Computed values

Experimentally, WN (phase not stated) has a Young's modulus of 390 GPa (single crystal). When hexagonal tungsten mononitride in P-6m2 is calculated with DFT (r2SCAN), the shear modulus is 175 GPa and the modulus of elasticity is 459 GPa. When P on S's site in Cu4TiS4 in I-42m is calculated with the study of a defect in DD-RSH-CAM (with r²SCAN's lattice and size correction), the depth of the defect donor level below the conduction band edge (DD-RSH-CAM functional) is 2.43 eV, the E_A − E_VBM of the defect (DD-RSH-CAM) is 0.90 eV and the DD-RSH-CAM energy separation between the deepest defect level and the nearer of the VBM and CBM is 0.90 eV. We ran hybrid DFT (HSE06) on GdBiV6O18 in P1 and found that its calculated energy gap is 4.0 eV. We ran DFT (r2SCAN) on N1 Na1 S2 Zr2 in P-3m1 and found that its shear modulus is 65 GPa and its modulus of elasticity is 160 GPa.